With DFT (r2SCAN), we obtain for a freestanding [110]-oriented nanowire, 1.54 nm in diameter, of Ta (Im-3m) (48-atom repeat unit, axial transport at 300 K) (remark: not checked against measurements; magnetic here, unlike the bulk, perhaps spuriously; functionals differ widely on its moments) a ballistic conductance G with a rigid -0.2 eV shift of the Fermi level of 9.35 G₀, a ballistic conductance G with a rigid -0.1 eV shift of the Fermi level of 9.03 G₀, a ballistic conductance G with a rigid +0.1 eV shift of the Fermi level of 9.45 G₀ and a ballistic conductance G with a rigid +0.2 eV shift of the Fermi level of 9.59 G₀.